First-principles data

| compound | system | method | remark | result |
|---|---|---|---|---|
| gaseous PHF2 | name: difluorophosphine | ωB97M-V//ωB97X-D3(BJ) | the ion is at best metastable | P 3p share of the extra electron's orbital in the relaxed anion 83 %; F 2p share of the extra electron's orbital in the relaxed anion 16 %; root-mean-square radius of the extra electron's orbital in the relaxed anion 1.6 Å |
| loss of Cl⁻ from BClBr on gas-phase electron attachment to leave neutral BBr | - | r²SCAN-D4//ωB97X-D3(BJ) | not checked against measurements | thermochemical threshold energy at 0 K 0.40 eV |
| adsorbate-free Cu(111) surface | ordered monolayer of the alkyne C14H26 (R-C≡CH → RCC* + ½ H2, R = dodecyl), 3.64 × 10¹⁴ molecules/cm², 1 per cell | BEEF-vdW on rev-vdW-DF2 geometries | this kind of calculation missed its lab check; such changes were mostly too negative | change in work function on coating -1.61 eV |
| reaction Ni(cyclo[C(CHCH3)CHCHCHCH])* → Ni* + cyclo[C(CHCH3)CHCHCHCH]* on Ni-terminated δ-Ni2Si(100) (axes b < a < c) | - | RPBE//rev-vdW-DF2 | - | activation barrier from the adsorbed reactant 0.91 eV |
| amorphous multicomponent oxide with In, Ga and Zn cations in a mole ratio of 3:2:1 | O atom (neighbours Ga at 1.80 Å (which has 4 O), Ga at 1.84 Å (3 O), Zn at 1.97 Å (4 O); 3.05 Å from the defect) at an O vacancy (charge +1; the missing O was bonded to 1 In, 1 Ga and 1 Zn; nearest metals Ga at 1.9 Å, Zn at 2.5 Å, In at 2.6 Å, In at 3.1 Å and Ga at 3.4 Å) | r2SCAN meta-GGA | a learned potential made the glass; it may ionize in a larger cell; this form is never the stable one in HSE06 | net s spin on the atom (in its PAW sphere) 0.005 electrons; net p spin on the atom (in its PAW sphere) 0.038 electrons |
| aqueous half-reaction [Ru(C2H8N2)(H2O)4]³⁺ + e⁻ ⇌ [Ru(C2H8N2)(H2O)4]²⁺ | ligand, in any protonation state: ethylenediamine | ωB97M-V/C-PCM//B3LYP-D4 with no outer waters and a literature proton hydration energy | the same calculation in ωB97M-V/SMD missed its lab check | standard reduction potential vs SHE 1.27 V |
| rhombohedral molybdenum disulphide | substitutional Cr on the Mo site | HSE06 hybrid DFT | a charge may not be stable; this method missed its lab check | lowest stable charge -2 e |
| H loss from adsorbed Mo(NH2)Br to give Mo(NH)Br* and H* on β-Mo2N(001) with Mo/N termination | - | harmonic transition-state theory on r²SCAN+rVV10//rev-vdW-DF2 | the same calculation in rev-vdW-DF2 missed its lab check on barriers; the program warned about an electronic state | log10 of the forward rate constant in s⁻¹ (200 °C) 2.0; log10 of the forward rate constant in s⁻¹ (300 °C) 4.0; log10 of the forward rate constant in s⁻¹ (400 °C) 5.4 |
| amorphous multicomponent oxide with In, Ga and Zn cations in a mole ratio of 2:1:1 | Ga atom (bonded to 4 O; 3.47 Å from the defect) at an O vacancy holding one H (charge +1; as H on metal; the missing O was bonded to 3 In and 1 Zn; nearest metals In at 1.9 Å, In at 2.2 Å, In at 2.3 Å, Ga at 3.5 Å and Zn at 3.5 Å) | r2SCAN meta-GGA | such values missed their lab check; a learned potential made the glass; includes a lasting rearrangement of the glass; the sign means little, as η is near 1 | quadrupole coupling C_Q of ⁷¹Ga -5.8 MHz; field-gradient asymmetry η 0.97 |
| the reaction SiH2* → SiH* + H* on Ni/Si-terminated NiSi(111) | - | harmonic transition-state theory on r²SCAN+rVV10//rev-vdW-DF2 | the same calculation in rev-vdW-DF2 missed its lab check on barriers; the saddle has no imaginary mode on a rigid slab; the surface itself rearranges | log10 of the forward rate constant in s⁻¹ (200 °C) 10.1; log10 of the forward rate constant in s⁻¹ (300 °C) 10.5; log10 of the forward rate constant in s⁻¹ (400 °C) 10.8; log10 of the backward rate constant in s⁻¹ (300 °C, per site at unit coverages) 0.5 |
| Si0.5Ge0.5(100)-(2×1) with one F per dimer atom | etch step (*Si)2(*SiF)GeF → the surface without it + GeF2(g) (GeF2 leaving, with its neighbour's F), starting geometry around one Ge atom: Ge-F bond of 1.74 Å, Ge-Si bonds of 2.40, 2.41 and 2.46 Å, in a cell of 1.22 nm² | RPBE//r²SCAN+rVV10 | r2SCAN+rVV10 missed its lab check on barriers; for the first to leave a perfect terrace; one random arrangement of the alloy; the products lie above the transition state; the saddle covers only part of the step | activation barrier 1.83 eV |
| H-capped silicon (100)-(2×1) surface, one H on each atom of the dimers | reaction RuCpEt(CO)2 → Ru(C5H5)Et(CO)* + CO (RuCpEt(CO)2 = dicarbonyl(cyclopentadienyl)(ethyl)ruthenium), A = 1.18 nm² per cell | rev-vdW-DF2//r²SCAN+rVV10 | r2SCAN+rVV10 missed its lab check on barriers; a lower path may exist | activation barrier (from the adsorbed state) 2.20 eV; transition-state energy (relative to the separated reactants) 1.72 eV |
| amorphous SiO2 with 4.1×10¹⁴ OH/cm² | reaction C2H3O2* + H2 → AcOH + H* at a full inhibitor layer of acetic acid (bound by AcOH + OH* → C2H3O2* + H2O; 3.4 per nm²), lateral cell area 1.45 nm², under 10 Pa of gas | transition-state theory on r²SCAN+rVV10 | this method missed its lab check on layers' densities and losses; one patch of a glass that a learned potential made; the slab has a lower form | Arrhenius activation energy of the reaction from the adsorbed state (250 °C) 1.68 eV; log10 of the prefactor of the reaction from the adsorbed state in s⁻¹ (250 °C) 10.0; log10 of the rate constant of the reaction from the adsorbed state in s⁻¹ (250 °C) -6.2; log10 of the reverse rate constant in s⁻¹ (250 °C) 3.6; Arrhenius activation energy of desorption of the gaseous product (250 °C) 0.38 eV; log10 of the prefactor of desorption of the gaseous product in s⁻¹ (250 °C) 16.2 |
| amorphous Si3N4 with 4.3 NH2 and 4.3 NH per nm² | reaction benzaldehyde → C7H6O* (in which the surface's Si-N bond parts), 1.16 nm² cell | rev-vdW-DF2//r²SCAN+rVV10 | r2SCAN+rVV10 missed its lab check on barriers; its edge-sharing tetrahedra may be unusually reactive; one patch of a glass that a learned potential made; the slab has a lower form | activation barrier (from the adsorbed state) 1.11 eV; transition-state energy (relative to the separated reactants) 0.38 eV |
| an O vacancy with added H near the interface of amorphous HfO2 on amorphous InGaZnO4 | 2.4 Å into the amorphous InGaZnO4 from interface 1 | r2SCAN meta-GGA | one site in one model; the passivant doesn't stay bonded at the defect; its depth differs with its charge; this method missed its lab check | O-H bond length (charge state +3) 0.979 Å; harmonic O-H stretch wavenumber (charge state +3) 3513 cm-1; anharmonic O-H stretch wavenumber (charge state +3) 3295 cm-1; harmonic O-D stretch wavenumber (charge state +3) 2557 cm-1; anharmonic O-D stretch wavenumber (charge state +3) 2442 cm-1 |
| NiI* -> Ni* + I* on NiAl(110) terminated by both Al and Ni | - | harmonic transition-state theory on rev-vdW-DF2 | this method missed its lab check on barriers | log10 of the forward rate constant in s⁻¹ (200 °C) 8.1; log10 of the forward rate constant in s⁻¹ (300 °C) 8.8; log10 of the forward rate constant in s⁻¹ (400 °C) 9.4; log10 of the backward rate constant in s⁻¹ (300 °C, per site at unit coverages) 10.2 |